Q: What does PBEsol give for Au$_{2}$NiSn (R3m, No. 160) (+3.6% shear strain between [1-100] and [0001])?
A: The density of states within about 0.2 eV of the Fermi level is 0.545 states/eV per atom, the mean Fermi velocity is 6.228 10⁵ m/s, the energy relative to the unstrained cell is 1.135 meV/atom and the shear stress is 0.590 GPa.

Q: What does PBEsol+SOC give for Mn$_{4}$HgO$_{5}$ (I4/m, No. 87) (spins ferromagnetic)?
A: The net magnetic moment is 1.9 μB/atom.

Q: What does r2SCAN give for Rh$_{5}$Co$_{7}$ (P3m1, No. 156)?
A: The net magnetic moment is 1.4 μB/atom.

Q: What does rVV10 give for MgSn$_{3}$O$_{4}$ (I4mm, No. 107)?
A: The mean electron effective mass is 0.37 m_e.

Task: estimate the LDA result for LaCoGe$_{6}$ (P4/mmm, No. 123) (remark: doubtful: it includes the strain energy of another functional's geometry).
Answer: formation energy -0.2 eV/atom

Q: What does TASK give for cubic perovskite strontium metasilicate (-0.5% biaxial strain in the (001) plane)?
A: The computed smallest direct gap is 6.040 eV.

Q: What does HSE06 give for TiSi3NbC5 (P3m1) (+1% uniaxial strain along [0001])?
A: The density of states within about 0.2 eV of the Fermi level is 0.222 states/eV per atom.

Q: What does LDA give for Mg2SnCdTe4 (C2/m) (remark: doubtful: it includes the strain energy of another functional's geometry)?
A: The formation energy is -0.5 eV/atom.

Task: estimate the PBEsol result for Al$_{2}$B$_{3}$As$_{3}$Sb$_{2}$ (Imm2, No. 44) (+3% uniaxial strain along [010], other dimensions held).
Answer: density of states within about 0.2 eV of the Fermi level 0.228 states/eV per atom, energy relative to the unstrained cell 6.972 meV/atom and uniaxial stress, positive in tension 3.847 GPa

Q: What does PET-MAD-S 1.6 (machine-learned potential) give for Ba$_{3}$GaAlSn$_{2}$ (Imm2, No. 44)?
A: The formation energy is -0.7 eV/atom.

Q: What does rev-vdW-DF2 give for W$_{2}$MoSe$_{6}$ (P$\bar{6}$m2, No. 187)?
A: The mean electron effective mass is 0.57 m_e.

Task: estimate the r2SCAN result for Cu$_{2}$HgSiO$_{4}$ (Pmn2$_{1}$, No. 31) (-2.25% uniaxial strain along [010], other dimensions held).
Answer: mean distance to the nearest neighbour 1.800 Å, shortest distance from Cu to its first shell of neighbours 1.962 Å and longest distance from Cu to its first shell of neighbours 2.176 Å

Q: What does PET-OMat-S (machine-learned potential) give for SnZnS$_{2}$ (P$\bar{3}$m1, No. 164) (remark: without LO-TO splitting)?
A: The highest zone-center phonon frequency is 236 cm-1.

Q: What does MACE-MPA-0+D3(BJ) (machine-learned potential) give for CdHgZn$_{4}$Te$_{6}$ (P3m1, No. 156)?
A: The shear modulus (Hill average) is 16.37 GPa, the Young's modulus (Hill average) is 44.12 GPa, the elastic constant C11 is 71.10 GPa, the elastic constant C12 is 40.76 GPa, the elastic constant C13 is 29.81 GPa and the elastic constant C33 is 90.51 GPa.

Task: estimate the r2SCAN result for SrCo$_{2}$Mn$_{2}$O$_{8}$ (R$\bar{3}$, No. 148).
Answer: largest spin moment on one atom 2.590 μB

Q: What does GW (G0W0@HSE06) give for BaSrAl$_{4}$Se$_{4}$Te$_{4}$ (C222, No. 21)?
A: The computed band gap is 3.5 eV.

Task: estimate the MACE-MPA-0 (machine-learned potential) result for Nb3Sb2 (R-3m).
Answer: elastic constant C11 172.2 GPa, elastic constant C12 117.5 GPa, elastic constant C13 96.77 GPa, elastic constant C33 181.9 GPa and elastic constant C44 9.53 GPa

Task: estimate the CHGNet 0.3.0 (machine-learned potential) result for MnFePt2Ni4 (Pmm2) (-1.6% biaxial strain in the (001) plane).
Answer: volume 12 Å³/atom

Q: What does MS2 give for MnAu2Sn (Fm-3m) (+1.5% uniaxial strain along [111])?
A: The net magnetic moment is 1.1 μB/atom.

Task: estimate the HSE06 result for CaBr2 (R-3m) (on the lattice of SrBr2).
Answer: computed band gap 5.2 eV

Task: estimate the r2SCAN result for YTiAu$_{6}$ (Pmm2, No. 25).
Answer: volume 18 Å³/atom

Q: What does r2SCAN give for K$_{7}$Au$_{5}$Sb$_{4}$O$_{16}$ (P2, No. 3)?
A: The mean electron effective mass is 0.56 m_e.

Task: estimate the HSE06 result for MoWFe$_{2}$As$_{4}$ (Pm, No. 6).
Answer: net magnetic moment 0.7 μB/atom

Task: estimate the HSE12s result for AsSb (P63mc) (remark: doubtful: it includes the strain energy of another functional's geometry).
Answer: energy relative to the C2/m structure 195.3 meV/atom